The (100) surface of Co2ZrSi2 (space group I4/mmm) (3.7 Å film) was studied in SevenNet-l3i5 (machine-learned potential), where its surface energy equals 2.20 J/m².
Within MEAM (force field), the (11-20) surface of CoFe (space group P-6m2) (4.9 Å film) is found to have a surface energy of 2.30 J/m².
a (11-20)-oriented alpha-molybdenum diboride surface (space group #191) (thickness t = 10.6 Å) was studied in LDA (remark: doubtful: it includes the strain energy of another functional's geometry), where its surface energy equals 2.78 J/m².
Within r²SCAN, the (10-10) surface of CoNi<sub>2</sub>Si<sub>6</sub> (cobalt nickel silicide) (space group #164) (thickness t = 13.2 Å) (remark: doubtful: it includes the strain energy of another functional's geometry) is found to have a surface energy of 1.78 J/m².
Within Stillinger-Weber (force field), the (100) surface of Cd<sub>2</sub>ZnS<sub>3</sub> (cadmium zinc sulfide) (space group #5) (thickness t = 6.0 Å) is found to have a surface energy of 1.00 J/m².
Within PBE, the (010) surface of ZrTiSi<sub>2</sub> (zirconium titanium silicide) (space group #26) (thickness t = 15.5 Å) is found to have a surface energy of 2.28 J/m².
Within Stillinger-Weber (force field), the (11-20) surface of CdZnSe<sub>2</sub> (cadmium zinc selenide) (space group #156) (thickness t = 10.5 Å) is found to have a surface energy of 0.83 J/m².
The (100) surface of CsRb<sub>4</sub>Ca<sub>2</sub>As<sub>3</sub> (cesium rubidium calcium arsenide) (space group #139) (thickness t = 8.2 Å) was studied in PBE, where its surface energy equals 0.27 J/m².
Within PBE, the (010) surface of Zr<sub>3</sub>TiN<sub>2</sub> (zirconium titanium nitride) (space group #38) (thickness t = 7.7 Å) is found to have a surface energy of 2.15 J/m².
Within SevenNet-0 (machine-learned potential), a (100)-oriented Fe<sub>2</sub>BaOS<sub>2</sub> surface (space group #59) (thickness t = 3.8 Å) is found to have a surface energy of 0.42 J/m².
Within RPBE, a (110)-oriented intermetallic Ti<sub>2</sub>GaAl surface (space group #47) (thickness t = 4.6 Å) (remark: doubtful: it includes the strain energy of another functional's geometry) is found to have a surface energy of 1.53 J/m².
Within LDA, a (001)-oriented intermetallic MnFe<sub>2</sub>Ni<sub>3</sub> surface (space group #10) (thickness t = 18.2 Å) (remark: doubtful: it includes the strain energy of another functional's geometry) is found to have a surface energy of 3.17 J/m².
Within r²SCAN, a (11-20)-oriented Sc<sub>2</sub>OSeTe surface (space group #160) (thickness t = 5.5 Å) (remark: doubtful: it includes the strain energy of another functional's geometry) is found to have a surface energy of 0.49 J/m².
Within r²SCAN, a (11-20)-oriented B<sub>2</sub>AsSb surface (space group #160) (thickness t = 7.1 Å) (remark: doubtful: it includes the strain energy of another functional's geometry) is found to have a surface energy of 1.25 J/m².
Within PBEsol, a (001)-oriented β-tin(II) fluoride surface (thickness t = 12.4 Å) is found to have a surface energy of 0.11 J/m².
a (110)-oriented chalcopyrite copper indium sulfide surface (space group #122) (thickness t = 5.8 Å) was studied in PBE (remark: doubtful: it includes the strain energy of another functional's geometry), where its surface energy equals 0.40 J/m².
Within MACE-MPA-0+D3(BJ) (machine-learned potential), a (100)-oriented rutile-type zirconium oxide surface (thickness t = 7.4 Å) is found to have a surface energy of 1.34 J/m². In experiments on ZrO2 (phase not stated), the mean surface energy is 0.6 J/m².
The (111) surface of strontiofluorite (strontium fluoride) (thickness t = 16.9 Å) was studied in PBE, where its surface energy equals 0.34 J/m². When it is measured, the surface energy is 0.43 J/m² (single crystal, (111) face, cleavage).
Within PBE, the (100) surface of TaTiSi<sub>2</sub> (tantalum titanium silicide) (space group #65) (thickness t = 7.1 Å) is found to have a surface energy of 1.95 J/m².
a (010)-oriented intermetallic Ru<sub>3</sub>Al surface (space group #71) (thickness t = 8.6 Å) was studied in SevenNet-l3i5 (machine-learned potential), where its surface energy equals 2.39 J/m².
Within MACE-MPA-0 (machine-learned potential), a (010)-oriented intermetallic TiNbMo<sub>2</sub> surface (space group #44) (thickness t = 4.5 Å) is found to have a surface energy of 2.18 J/m².
a (0001)-oriented intermetallic Li<sub>2</sub>MgPb surface (space group #194) (thickness t = 4.3 Å) was studied in PET-OMat-S (machine-learned potential), where its surface energy equals 0.38 J/m².
a (11-20)-oriented Sn<sub>2</sub>GeSTe<sub>2</sub> surface (space group #156) (thickness t = 6.3 Å) was studied in PBEsol, where its surface energy equals 0.40 J/m².
The (0001) surface of trigonal Te (space group P3121) (11.9 Å film) was studied in PBEsol+D3 (remark: doubtful: it includes the strain energy of another functional's geometry), where its surface energy equals 0.58 J/m².